free-standing (101) slab of tetragonal (P42/nmc) Hf0.5Zr0.5O2 with 5 cation layers, indexed on a 3.6 × 3.6 × 5.2 Å cell, Hf and Zr in alternate planes, with 1 × (O added as a peroxide) on each face per 45 Å² cell by r2SCAN+rVV10 (remark: not checked against measurements) => surface stress along the cell's 7.16 Å edge (positive if tensile) 2.62 N/m, surface stress perpendicular to the cell's 7.16 Å edge (positive if tensile) 3.83 N/m, magnitude of the shear surface stress along the cell's 7.16 Å edge 0.01 N/m